Simulation summary

crystal	space group	system	method	F adsorption energy (r2SCAN) [eV]
Fe5Si	P-3m1	(01-12) surface	r²SCAN	-1.232
Pr2Ni2Ag	Cmmm	(010) surface	r²SCAN	-2.549
HfFeGe	P-62m	(11-21) surface	r²SCAN	-2.332
Hf2TaRu5B2	P4/mbm	(001) surface, slab: large	r²SCAN	-3.09
Ta<sub>2</sub>Nb<sub>2</sub>C<sub>3</sub> (tantalum niobium carbide)	C2/m	(3 1 -1) surface	r²SCAN	-1.544
Ca2Pt2Al	C2/c	-	r²SCAN	-2.756
Nb<sub>2</sub>Cu<sub>3</sub>Ga intermetallic	P6<sub>3</sub>/mmc	(0001) surface	r²SCAN	-1.903
TiTaN (titanium tantalum nitride)	P3m1	(01-11) surface	r²SCAN	-2.473